Simulation summary

formula; system; method; remark; thermochemical threshold energy at 0 K [eV]
the gas-phase ion-pair formation e⁻ + ZrCl2(NH2) → ZrCl2⁺ + NH2⁻ + e⁻; -; B2GP-PLYP-D3(BJ)//ωB97X-D3(BJ); not checked against measurements; 11.15
gas-phase dissociative electron attachment e⁻ + AsH2(NEtMe) → AsH(NEtMe)⁻ + H; -; ωB97M-V//ωB97X-D3(BJ); not checked against measurements; 1.88
electron-induced loss of a singly charged bromine cation from gas-phase TeBr2 leaving neutral TeBr and 2 free electrons; -; PBE0-D3(BJ)//ωB97X-D3(BJ); not checked against measurements; 13.85
gas-phase dissociative ionization e⁻ + MoCp(CO)2(NO) → MoCp(CO)2⁺ + NO + 2 e⁻; -; PBE0-D3(BJ)//ωB97X-D3(BJ); "not checked against measurements; a ground state's spin is unsure"; 10.37
gas-phase ion-pair formation e⁻ + Me2NNH2 → NMe2⁺ + NH2⁻ + e⁻; parent molecule: 1,1-dimethylhydrazine; ωB97M-V//ωB97X-D3(BJ); "not checked against measurements; a ground state's spin is unsure; the ion is taken intact, though it has a lower isomer"; 10.74
electron-induced cleavage of a free As(SiH3)3 molecule into neutral As(SiH3)2, the SiH3⁺ fragment ion and 2 outgoing electrons; -; ωB97M-V//ωB97X-D3(BJ); not checked against measurements; 10.86
gas-phase dissociative ionization e⁻ + SiMe2(OSiMe3)2 → (CH3)2SiOSi(CH3)2OSi(CH3)3⁺ + CH3 + 2 e⁻; parent molecule: octamethyltrisiloxane; ωB97M-V//ωB97X-D3(BJ); not checked against measurements; 9.52
gas-phase dissociative electron attachment e⁻ + ZnMe(GeH3) → Zn(GeH3)⁻ + CH3; -; PBE0-D3(BJ)//ωB97X-D3(BJ); not checked against measurements; 1.44
electron-induced cleavage of a free SiOF(OH) molecule into neutral SiOF, the OH⁺ fragment ion and 2 outgoing electrons; -; B2GP-PLYP-D3(BJ)//ωB97X-D3(BJ); not checked against measurements; 18.21
gas-phase electron-impact dissociative ionization e + CH3Br → CH3⁺ + Br + 2e; -; ωB97M-V//ωB97X-D3(BJ); -; 12.64
gas-phase EI fragmentation N2H4 + e⁻ → [NH2]⁺ + NH2 + 2e⁻; parent molecule: hydrazine; CCSD(T)//ωB97X-D3(BJ); -; 13.81
electron-induced loss of a singly charged oxygen cation from gas-phase VOBr2 leaving neutral VBr2 and 2 free electrons; -; ωB97M-V//ωB97X-D3(BJ); "not checked against measurements; unsure, as CCSD(T) disagrees"; 19.23
electron-induced cleavage of a free Si2H3 molecule into neutral SiH2, the SiH⁺ fragment ion and 2 outgoing electrons; parent molecule: disilenyl radical; PBE0-D3(BJ)//ωB97X-D3(BJ); not checked against measurements; 10.76
the gas-phase dissociative electron attachment e⁻ + AsCl2(NHtBu) → AsCl(NHtBu)⁻ + Cl; -; PBE0-D3(BJ)//ωB97X-D3(BJ); not checked against measurements; 2.00
the gas-phase dissociative ionization e⁻ + SnOBr2 → SnOBr + Br⁺ + 2 e⁻; -; PBE0-D3(BJ)//ωB97X-D3(BJ); not checked against measurements; 14.05
gas-phase ion-pair formation e⁻ + AlCl(NEtMe) → AlCl⁻ + NEtMe⁺ (rearranged) + e⁻; -; CCSD(T)//ωB97X-D3(BJ); not checked against measurements; 6.97
electron-induced loss of a singly charged bromine cation from gas-phase SiBr3I leaving neutral SiBr2I and 2 free electrons; -; r²SCAN-D4//ωB97X-D3(BJ); not checked against measurements; 15.40
the gas-phase ion-pair formation e⁻ + YBr → Y⁺ + Br⁻ + e⁻; -; ωB97M-V//ωB97X-D3(BJ); "not checked against measurements; a ground state's spin is unsure; spin-contaminated"; 7.38
gas-phase ion-pair formation e⁻ + ZnMe(SiMe3) → Zn(SiMe3)⁺ + CH3⁻ + e⁻; -; r²SCAN-D4//ωB97X-D3(BJ); not checked against measurements; 8.94
gas-phase dissociative ionization e⁻ + AlMe(iPr) → Al(iPr) + CH3⁺ + 2 e⁻; -; CCSD(T)//ωB97X-D3(BJ); not checked against measurements; 11.66
the gas-phase dissociative electron attachment e⁻ + AsO2I → AsOI + O⁻; -; B2GP-PLYP-D3(BJ)//ωB97X-D3(BJ); not checked against measurements; 1.59
the gas-phase dissociative electron attachment e⁻ + WOI2 → WI2 + O⁻; -; B2GP-PLYP-D3(BJ)//ωB97X-D3(BJ); not checked against measurements; 6.53
the gas-phase dissociative ionization e⁻ + Ti(NH2)2(NMe2) → Ti(NH2)2⁺ + NMe2 + 2 e⁻; -; B2GP-PLYP-D3(BJ)//ωB97X-D3(BJ); not checked against measurements; 10.01
gas-phase electron-impact dissociative ionization e + SF2Br → SF2⁺ + Br + 2e; -; B2GP-PLYP-D3(BJ)//ωB97X-D3(BJ); not checked against measurements; 10.47
WO2(OH)⁺ + OH + 2e⁻ channel in electron ionization of gas-phase WO2(OH)2; -; CCSD(T)//ωB97X-D3(BJ); not checked against measurements; 14.15
gas-phase dissociative electron attachment e⁻ + Hf(NMe2)2(OiPr) → Hf(NMe2)(OiPr)⁻ + NMe2; -; r²SCAN-D4//ωB97X-D3(BJ); not checked against measurements; 3.59
Ni(PF3)(g) + e⁻ → Ni(g) + PF3⁻(g); -; ωB97M-V//ωB97X-D3(BJ); "not checked against measurements; unsure, as CCSD(T) disagrees; the double hybrid and the other functionals disagree"; 1.50
the gas-phase dissociative ionization e⁻ + AlH2(iBu) → AlH(iBu)⁺ + H + 2 e⁻; -; r²SCAN-D4//ωB97X-D3(BJ); not checked against measurements; 9.62
gas-phase dissociative electron attachment e⁻ + IrCp(CO)(NCMe) → IrCp(CO)⁻ + MeCN; NCMe: acetonitrile; PBE0-D3(BJ)//ωB97X-D3(BJ); not checked against measurements; 0.17
ion-pair process e⁻ + Co(SiH3)(CO)3 → [Co(SiH3)(CO)2]⁻ + [CO]⁺ + e⁻ (gas phase); -; PBE0-D3(BJ)//ωB97X-D3(BJ); "not checked against measurements; the double hybrid and the other functionals disagree"; 13.54
the gas-phase dissociative electron attachment e⁻ + InMe(NH2) → InMe⁻ + NH2; -; PBE0-D3(BJ)//ωB97X-D3(BJ); not checked against measurements; 1.40
gas-phase dissociative ionization e⁻ + Ti(SiMe3)Cl3 → Ti(SiMe3)Cl2 + Cl⁺ + 2 e⁻; -; r²SCAN-D4//ωB97X-D3(BJ); not checked against measurements; 17.74